First-principles data

- (101̄1)-oriented Ta₃C₂ surface (No. 167), 9.0 Å slab: DFT (LDA) (remark: doubtful: it includes the strain energy of another functional's geometry) surface energy 3.87 J/m²
- (101)-oriented Rh₅AgIn₄ surface (No. 123), 6.2 Å slab: hybrid DFT (HSE06) (remark: doubtful: it includes the strain energy of another functional's geometry) surface energy 1.88 J/m²
- Ta2MoN3 (P-6m2), (11-20) surface, 7.3 Å film: DFT (r2SCAN) surface energy 2.71 J/m²
- InAl4Sb5 (I-4m2), (100) surface, 8.8 Å film: HISS+SOC (remark: doubtful: it includes the strain energy of another functional's geometry) surface energy 0.63 J/m²